Within HSE06, Au on Si's site next to Se on Si's site in diamond cubic Si [Fd-3m] (charge 0, spin 1/2, about Cs symmetry, nucleus: Si with 4 Si at 2.36 to 2.37 Å, 5.9 Å from the atom with the most spin, mean of 2 alike) (remark: sensitive to the k-mesh; the isotropic part lacks core polarization) is found to have a ²⁹Si isotropic hyperfine coupling constant of -31.5 MHz and a silicon-29 dipolar hyperfine coupling constant (A∥ − A_iso)/2 of -4.42 MHz.